DFT (PBE) gives IrSi (space group Pm3̄m) a D(E) averaged from about 0.2 eV below to about 0.2 eV above EF of 1.159 states/eV per atom and a Fermi velocity averaged over the Fermi surface of 3.272 10⁵ m/s.